First-principles data

Crystal & Space group & Case & Method & Result \\
\hline
Ta$_3$PbS$_6$ & P6$_3$/mcm & - & GAM & mean density of states in a window of roughly ±0.4 eV centred on E$_F$ 0.316 states/eV per atom \\
BiSb$_2$GaTe$_6$ & P1 & - & rVV10 & lattice parameter a 4.375 Å; b 7.551 Å; unit-cell parameter c 10.60 Å; mass per unit volume 6.235 g/cm3; ⟨d$_{NN}$⟩ 2.900 Å; mean interlayer distance 10.39 Å \\
LuPtAl & Pnma & Zr incorporated on the Lu sublattice (Zr$_\text{Lu}$), site fraction 1/8 & HSE06 hybrid DFT & mean density of states in a window of roughly ±0.4 eV centred on E$_F$ 0.378 states/eV per atom \\
Ti$_3$Ni$_5$ & P4/mmm & (110) surface, 4.3 Å thick & r2SCAN+rVV10 & electron work function 4.30 eV \\
pyrite-type PbO$_2$ & - & Al incorporated on the Pb sublattice (Al$_\text{Pb}$), site fraction 1/16 & DFT (PBEsol) & substitutional energy -3.31 eV \\
La4ZnAl2 & R-3m & (10-11) surface, 4.5 Å film & r2SCAN meta-GGA & mean density of states in a window of roughly ±0.2 eV centred on E$_F$ 1.354 states/eV per atom \\
HfZr$_5$N$_3$ & Cmmm & neutral missing Zr atom (v$_\text{Zr}$) (site 3 of 4), calculated in a cell of 36 atoms & r2SCAN+SOC & mean density of states in a window of roughly ±0.4 eV centred on E$_F$ 0.526 states/eV per atom \\
ordered ZrSe$_{1.5}$Te$_{0.5}$ & - & 2D slab & HISS+SOC & calculated maximum gap around the Fermi energy 0.928 eV; calculated energy of the lowest unoccupied state relative to the highest occupied state 0.928 eV \\